Computed values

| compound | system | theory | remark | ¹⁷O quadrupolar coupling constant C_Q [MHz] | quadrupole asymmetry parameter η |
|---|---|---|---|---|---|
| low-density amorphous structure of InGaZnO₄ at 5.53 grams per cubic centimetre | O atom (bonded to 3 In and 1 Ga; 2.77 Å from the defect) at an O vacancy (charge 0; the missing O was bonded to 2 Ga and 3 Zn; nearest metals Zn at 1.7 Å, Ga at 1.7 Å, Ga at 2.3 Å, Zn at 2.4 Å and Zn at 2.5 Å) | r2SCAN | such values missed their lab check; a learned potential made the glass | -2.57 | 0.68 |